Computed values

amorphous InGaZnO4, Ga atom (neighbours O at 1.85 and 1.89 Å; H at 1.55 Å; nearest metal Zn at 2.69 Å; 1.55 Å from the defect) at an O vacancy holding one H (charge 0; as H on metal; the missing O was bonded to 1 In, 1 Ga and 1 Zn; nearest metals Ga at 1.6 Å, In at 1.8 Å, Ga at 2.6 Å, Ga at 3.5 Å and Ga at 3.6 Å)
functional: LAK on r2SCAN geometries
remark: a learned potential made the glass; the structure isn't a minimum in HSE06; this form is never the stable one in HSE06
s-projected atomic spin population (PAW sphere): 0.003 electrons
atomic p spin population (PAW sphere): 0.119 electrons
l = 2 spin population in the atom's PAW augmentation sphere: 0.017 electrons